First-principles data

At the PBEsol on HSE06 geometries level, the (N_O + Y_Zr) complex in baddeleyite (ZrO2) (charge +3, spin 1/2, on the O site with 3 Zr at a mean 2.09 Å, about C1 symmetry, nucleus: Zr with 6 O at 2.07 to 2.20 Å and 1 N at 2.42 Å, 2.42 Å from the atom with the most spin) (remark: the isotropic part lacks core polarization) shows an axial ⁹¹Zr hyperfine coupling b (A∥ = a + 2b) of 0.51 MHz.